an O vacancy in amorphous Ga-Zn oxide (Ga:Zn = 1:5), mean over 7 sites with 1 Ga + 3 Zn around the O site | HSE (remark: a learned potential made the glass; not checked against measurements; the RPA puts such levels lower in energy) | (+2/0) charge transition level below the CBM: 0.30 eV | +2/0 defect level depth below the conduction band edge (positive = below E_C), after any hop to a lower-energy site in each charge state: 0.21 eV | E_C − ε(+2/0), both charge states at one site: 0.46 eV